{"compound": "La₂PdSi₃", "space_group": "Pmm2", "system": "+3% biaxial strain in the (001) plane", "method": "DFT (r2SCAN)", "lowest zone-centre optic mode frequency (negative when imaginary) [cm^-1]": 80.99}
{"compound": "PbCrF6", "space_group": "R-3m", "method": "DFT-LDA", "density of electronic states g(E) within roughly 0.2 eV on either side of the Fermi level [states/eV per atom]": 0.801, "spin polarisation near the Fermi level [%]": 100, "maximum local spin moment [μ_B]": 1.870}
{"compound": "BaO₈P₂Si", "space_group": "C2/m", "system": "at 1.5 GPa", "method": "DFT (r2SCAN)", "calculated smallest valence-to-conduction band gap at the same k-point [eV]": 6.376}
{"compound": "Br₄Cl₂Rb₂Zr", "space_group": "C2/m", "system": "+2% uniaxial strain along [010], other dimensions held", "method": "TASK", "calculated smallest valence-to-conduction band gap at the same k-point [eV]": 3.962}
{"compound": "C₂In₂TiZr₃", "space_group": "P3m1", "method": "DFT (PBEsol)", "volume [Å³ per atom]": 17}
{"compound": "InAl4P5", "space_group": "R3m", "method": "DFT (r2SCAN)", "formation energy [eV/atom]": -0.7}
{"compound": "FH₄K₅", "space_group": "R-3m", "method": "r2SCAN+D3(BJ)", "remark": "without LO-TO splitting", "maximum zone-center phonon frequency (no LO-TO splitting) [cm^-1]": 830}
{"compound": "Ge3C", "space_group": "P-3m1", "method": "PET-OMat-S (machine-learned potential)", "lowest zone-centre optic mode frequency (negative when imaginary) [cm^-1]": 46.90}
{"compound": "Ca₂CdMgO₄", "space_group": "R3m", "method": "HISS", "calculated smallest valence-to-conduction band gap at the same k-point [eV]": 3.707}
{"compound": "AlAuS₂", "space_group": "I4/mcm", "system": "on the lattice of InAlS2", "method": "DFT (PBEsol)", "remark": "without LO-TO splitting", "maximum zone-center phonon frequency (no LO-TO splitting) [cm^-1]": 465}
{"compound": "Ag3CoAl4", "space_group": "P4/mmm", "method": "hybrid DFT (HSE06)", "density of electronic states g(E) within roughly 0.2 eV on either side of the Fermi level [states/eV per atom]": 0.214, "spin polarisation near the Fermi level [%]": 4.38, "maximum local spin moment [μ_B]": 1.293}
{"compound": "CdSb2S4", "space_group": "C2/m", "method": "vdW-DF-C09", "formation energy [eV/atom]": -0.5}
{"compound": "I₄In₂Sr", "space_group": "C2/m", "system": "at 2 GPa", "method": "AM05", "volume [Å³ per atom]": 38}
{"compound": "CsH₆RuY", "space_group": "F-43m", "method": "hybrid DFT (HSE06)", "calculated E_gap [eV]": 3.0}
{"compound": "Al₂S₅SeZn₃", "space_group": "R3", "system": "-0.5% biaxial strain in the (0001) plane", "method": "DFT (r2SCAN)", "remark": "without LO-TO splitting", "maximum zone-center phonon frequency (no LO-TO splitting) [cm^-1]": 439}
{"compound": "Ag2CdSnSe4", "space_group": "I-42m", "method": "DFT (PBEsol)", "lowest zone-centre optic mode frequency (negative when imaginary) [cm^-1]": 27.68}
{"compound": "LiRhPdZn", "space_group": "F-43m", "method": "DFT (r2SCAN)", "remark": "without LO-TO splitting", "maximum zone-center phonon frequency (no LO-TO splitting) [cm^-1]": 410}
{"compound": "BaCaZnTe3", "space_group": "Cmcm", "method": "TM", "remark": "doubtful: it includes the strain energy of another functional's geometry", "formation energy [eV/atom]": -1.3}
{"compound": "ScTaO₄ (scandium tantalate)", "space_group": "I4₁/amd", "method": "DFT (PBEsol)", "average electron effective mass [m0]": 1.05}
{"compound": "Ca4La4IrRu", "space_group": "I4/mmm", "method": "hybrid DFT (HSE06)", "calculated E_gap [eV]": 0.0}
{"compound": "AgAuInMg", "space_group": "F-43m", "method": "AM05", "formation energy [eV/atom]": -0.3}
{"compound": "CaO₆SiTe", "space_group": "P-6c2", "method": "DFT (PBEsol)", "lowest zone-centre optic mode frequency (negative when imaginary) [cm^-1]": 61.40, "one-third of the trace of the high-frequency dielectric tensor": 3.489, "polarization-averaged long-wavelength refractive index": 1.868, "birefringence (ne − no)": -0.179}
{"compound": "Al₂Co₂Ti", "space_group": "I4/mmm", "method": "DFT-LDA", "formation energy [eV/atom]": -0.4}
{"compound": "IrRh₇", "space_group": "Fm-3m", "method": "hybrid DFT (HSE06)", "Poisson's ratio (Voigt–Reuss–Hill average)": 0.248, "polycrystalline longitudinal sound velocity [km s⁻¹]": 6.305, "aggregate shear-wave velocity VS [km s⁻¹]": 3.651, "Debye temperature ΘD from the average sound velocity [K]": 506.1}